First-principles data

crystal, symmetry, method, elastic constant (C35) [GPa]
SrCu3P2, C2/m, DFT-r2SCAN, 12.8